Calculated properties

* cubic Mo [#229], pair of carbon and oxygen interstitials, 108-site cell, pair separation 2.64 Å, 2 common host neighbours, C with 6 and O with 4 Mo neighbours: r2SCAN meta-GGA V_rel(pair) − ΣV_rel(isolated defects) 0.3 Å^3, max. displacement of a matrix atom 0.37 Å, QTAIM atomic charge q(C) -1.46 e, shortest C-Mo interatomic distance 1.95 Å, QTAIM atomic charge q(O) -1.23 e, shortest O-Mo interatomic distance 1.95 Å